Simulation summary

Crystal  Space group  System  Functional  Remark  Result
ordered Hf0.5Zr0.5C  P4/mmm  -  PET-OMAD-S (machine-learned potential)  -  mean atomic volume 12 A^3/atom
Cu4SSeTe2  P3m1  -  DFT (r2SCAN)  without LO-TO splitting  highest Γ-point phonon frequency 273 cm^-1
SrCd2S3  Immm  -  PET-MAD-S 1.6 (machine-learned potential)  without LO-TO splitting  highest Γ-point phonon frequency 280 cm^-1
BiNa3S4  I-42m  -  GW (G0W0@r2SCAN)  -  calculated smallest direct gap 3.175 eV
GaV3O8  Cm  ε_[010] = -3.6%, uniaxial  hybrid DFT (HSE06)  -  magnetic moment 0.2 μB per atom
In4S4TeSe  Imm2  -  DFT (PBEsol)  -  ε_s 9
WO3  P-421m  +1.5% biaxial strain in the (001) plane, other dimensions held  MACE-MPA-0 (machine-learned potential)  without LO-TO splitting  highest Γ-point phonon frequency 949 cm^-1
LiNa2Se3  Cm  -  DFT (r2SCAN)  -  d_avg (Se site to first-shell neighbours) 2.441 Å